Calculated properties

compound & symmetry & case & functional & remark & result \\
\hline
monoclinic HfO2 & P2_1/c & Sn_Hf, total spin moment of 0 μB in the 0 charge state and 1 μB in the -1 charge state & DFT (r2SCAN) & one charge is never the lowest (negative U); such values missed their lab check & relaxation energy (charge 0, from the geometry of charge -1) 1.21 eV; Huang Rhys factor (charge 0, from the geometry of charge -1) 22; effective phonon energy (charge 0, along the 0/-1 configuration coordinate) 50 meV; effective phonon energy (charge -1, along the 0/-1 configuration coordinate) 40 meV \\
alpha-Al2O3 & - & C_O-H_i, charge +3, C1 symmetry, local vibrational mode: the highest of 4, mainly a stretch of C-H & RPBE at r2SCAN's lattice & - & harmonic wavenumber 3223 cm-1 \\
hydrogen adatom at the silicon-terminated (112) face of tetragonal WSi2 & - & - & r2SCAN+rVV10//rev-vdW-DF2 & the same calculation in rev-vdW-DF2 missed its lab check & formation energy (against H2(g)) -0.68 eV \\
bare W(110) & - & reaction H2 → H* + H*, 1.13 nm² cell & RPBE//r2SCAN+rVV10 & r2SCAN+rVV10 missed its lab check on barriers & transition-state energy (relative to the separated reactants) -0.19 eV \\
InGaZnO4 in a low-density amorphous state at 5.24 g/cm³ & - & Zn atom (bonded to 3 O; to 4 O without the defect; 3.32 Å from the defect) at interstitial H (charge -1; as a hydroxyl; nearest metals Ga at 2.5 Å, Ga at 2.7 Å, In at 2.7 Å, Ga at 3.3 Å and Zn at 3.3 Å) & HSE06 on r2SCAN geometries & such values missed their lab check; a learned potential made the glass; metals trap two of the electrons, and in HSE06 such forms are almost never as stable as charge +1; includes a lasting rearrangement of the glass & quadrupole coupling C_Q of ⁶⁷Zn -20.6 MHz \\
H-passivated Si(110) (one H per top Si atom) in which 4.8 H/nm² have been swapped for Cl & - & removal of one surface atom as SiCl(g), in-plane supercell area: 1.25 nm2 & HSE06//r2SCAN+rVV10 & not checked against measurements; an upper bound & removal energy (at the easiest site found, with any ligands taken from the surface) 5.26 eV \\
Pca21-phase Hf0.5Zr0.5O2 with scandium on 6.25% of its cation sites, 1.56% of its O sites vacant to compensate and a further 1.56% vacant without compensation & - & zero pressure, one Hf15Zr15Sc2O62 SQS & hybrid DFT (HSE06) & not checked against measurements & mean static permittivity (at fixed strain) 22.6; mean optical permittivity 4.67; static permittivity along the long axis a (at fixed strain) 19.7; static permittivity along b (at fixed strain) 23.6; static permittivity along the polar axis c (at fixed strain) 24.4 \\
product complex of the gas-phase reaction Al(CH3CH(CH3)O)(CH3)2 + SiH(OSiH3)3 → AlH(CH3CH(CH3)O)(CH3) + Si(CH3)(OSiH3)3 & - & singlet; second reactant: a molecular model of a hydride; surface modeled: silica & ωB97M-V//ωB97X-D3(BJ) & not checked against measurements & enthalpy at 298 K relative to the separated reactants -112.1 kJ/mol \\
amorphous SiO2 with 4.1 OH per nm² & - & MoO2Cl2 adsorbed on a full inhibitor layer of trimethoxy(phenyl)silane (bound by SiPh(OMe)3 + H* → SiC8H11O2* + CH4O; 2.1 per nm²), 1.45 nm² cell & HSE06-D3(BJ)//r2SCAN+rVV10 & not checked against measurements; one patch of a glass that a learned potential made; the slab has a lower form & molecular adsorption energy (negative if bound) -0.67 eV \\
neutral K atom interacting with a neutral Ni atom in vacuum & - & lowest electronic state found, relative to the separated-atom limit & scalar-relativistic r2SCAN & not checked against measurements & interaction energy (0.2 Å apart) 9995.7 eV; interaction energy (0.25 Å apart) 6193.9 eV; interaction energy (0.3 Å apart) 3980.8 eV; interaction energy (0.35 Å apart) 2669.1 eV; interaction energy (0.4 Å apart) 1869.9 eV; interaction energy (0.45 Å apart) 1362.1 eV \\
thermal ALD of CoAl on Al/Co-terminated CoAl(110) from Co(EtCp)2, then Al(CH3)2Cl, then H2 & - & doses: 10 Pa for 2 s then 100 Pa for 10 s then 100 Pa for 10 s, with 5 s purges & a mean-field microkinetic model on optB88-vdW//rev-vdW-DF2 (worse than guessing on published processes) & this model missed its lab check; the model has no sink for the precursor's carbon, so any that stays limits growth; self-limited growth, with solid C favoured & net Al growth per cycle (400 °C) 0.21 atoms/nm²; net Co growth per cycle (400 °C) 0.19 atoms/nm² \\
4H-SiC & - & Fe_i, M_tot = 3 μ_B at q = +1, M_tot = 2 μ_B at q = 0, metastable state at q = 0 & DFT (r2SCAN) & - & mass-weighted displacement ΔQ between the charge states (+1/0) 1.69 amu^½ Å; largest displacement of an atom between the charge states (+1/0) 0.20 Å \\